Simulation summary

* Al2SbAs (P-4m2), Cl on As's site, an ordered alloy: r2SCAN+rVV10 Bader charge of the Cl atom in charge state +2 -0.91 e, Bader charge of the Cl atom in charge state 0 -0.96 e